Simulation summary

Compound	Symmetry	System	Functional	Surface energy [J m-2]
MnFe4 (0001)	R-3m	film thickness 8.0 Å	DFT (r2SCAN)	2.8